Simulation summary

DFT (PBE) gives tetragonal ordered GeZr$_{0.5}$Ti$_{0.5}$O$_3$ [P4mm, tetragonal] an effective mass of electrons of 0.44 m_0.
DFT-LDA gives monoclinic PdPtTe$_2$Se$_2$ [P2/m, monoclinic] a heat of formation of -0.34 eV/atom.
DFT (PBE) predicts that monoclinic ordered Sn$_{0.25}$Ge$_{0.25}$Si$_{0.5}$O$_2$ [Pm, monoclinic] (pressure: 2.5 GPa) has an effective mass of electrons of 0.32 m_0.
HSE03 gives tetragonal ordered TlCl$_{0.8}$I$_{0.2}$ [P4/mmm, tetragonal] a theoretical E$_g$ of 2.73 eV.
r2SCAN meta-GGA gives Ga3AlAs4 [R3m] an effective mass of electrons of 0.07 m_0.
DFT (PBEsol) gives hexagonal TiNiSi [P$\bar{6}$2m, hexagonal] a ρ of 5.792 g/cm3, an average nearest-neighbour interatomic distance of 2.375 angstrom, an a-axis lattice constant of 6.104 angstrom, a lattice parameter c of 3.589 angstrom and a ⟨d⟩ from the Si site to its 4 NNs of 2.344 angstrom.
DFT (PBEsol) gives cubic PbZrO$_3$ [Pm$\bar{3}$m, cubic] a ν (Hill average) of 0.289, a longitudinal sound velocity v$_l$ (polycrystalline) of 5.886 km s⁻¹, a shear sound speed (polycrystalline) of 3.206 km s⁻¹ and a Debye temperature Θ$_D$ from the average sound velocity of 438.7 K.
MACE-MPA-0 (machine-learned potential) predicts that LaPbAlZrO6 [F-43m] (remark: without LO-TO splitting) has a highest Γ-point phonon frequency of 772 cm-1.
EAM (force field) predicts that orthorhombic Co$_2$PtNi [Cmmm, orthorhombic] has an isotropic shear modulus μ (Hill approximation) of 60.54 GPa, a modulus of elasticity (Hill average) of 164.6 GPa, a ν (Hill average) of 0.360, a longitudinal sound velocity v$_l$ (polycrystalline) of 4.587 km s⁻¹, a shear sound speed (polycrystalline) of 2.148 km s⁻¹ and a Debye temperature Θ$_D$ from the average sound velocity of 316.6 K.
DFT (PBE) predicts that monoclinic NiZnAl$_2$ [P2$_1$/m, monoclinic] (+1% biaxial strain parallel to (010)) has an a-axis lattice constant of 6.309 angstrom, a b lattice parameter of 2.889 angstrom, a lattice parameter c of 6.366 angstrom, a ρ of 5.109 g/cm3, an average nearest-neighbour interatomic distance of 2.486 angstrom and a minimum first-shell distance around Ni of 2.435 angstrom.
GFN1-xTB (tight binding) predicts that trigonal ordered Ga$_{0.5}$Al$_{0.5}$P [P3m1, trigonal] (P3m1-ordered, unlike-pair fraction 38%) has a volume per atom of 21.9 Å³/atom.
DFT (PBE) predicts that monoclinic Si$_8$C$_7$Ge [Pm, monoclinic] (-1% biaxial strain parallel to (001)) has an a-axis lattice constant of 5.519 angstrom, a b lattice parameter of 3.121 angstrom, a lattice parameter c of 10.63 angstrom, a ρ of 3.459 g/cm3, an average nearest-neighbour interatomic distance of 1.919 angstrom and a minimum first-shell distance around Ge of 2.201 angstrom.